Crystal  Space group  System  Theory  Theoretical band gap [eV]
Y3Pd3ZnCd2  Amm2  -  r²SCAN  0.00
Rb2LaOsO6  Fm-3m  (110) surface, 9.0 Å film  HSE06  0.00